DFT results

1. B4CrW (#191): GGA-PBEsol lowest optical phonon at the zone centre (negative if imaginary) -45.62 cm⁻¹